Computed values

Formula  Space group  Case  Theory  Result
CsO  Cmce  P replacing O (PO), 1 in 16  HSE06  unit cell dimension a 7.648 Å; unit-cell parameter b 7.937 Å; lattice constant c 7.336 Å; mean shortest interatomic distance from the doping site 1.611 Å; volumetric strain based on volume per atom 4.944 %
Ca₃Pd₂Au₇  C2/m  -  r²SCAN  unit cell dimension a 9.568 Å; unit-cell parameter b 5.527 Å; lattice constant c 9.738 Å; theoretical density 11.68 g/cm³; mean nearest-neighbour (NN) spacing 2.860 Å; β (conventional cell) 109.1 deg
ordered TaW₀.₈Mo₀.₂  P4/mmm  Mn replacing Ta (MnTa) (site 3 of 3), 1 in 20  r²SCAN  unit cell dimension a 3.214 Å; lattice constant c 16.07 Å; average nearest-neighbor distance at the 8-coordinate dopant site 2.731 Å; volumetric strain based on volume per atom -0.975 %
Ga₈N₅P₃  P3m1  Se replacing N (SeN) (site 1 of 5), 1 in 15  r²SCAN  unit cell dimension a 3.481 Å; lattice constant c 22.65 Å; average nearest-neighbor distance at the 4-coordinate dopant site 2.481 Å; volumetric strain based on volume per atom 3.319 %